First-principles data

r²SCAN run on Br₂Cl₆K₆Mg (Fm-3m) finished: formation energy from the elements = -2.14 eV atom⁻¹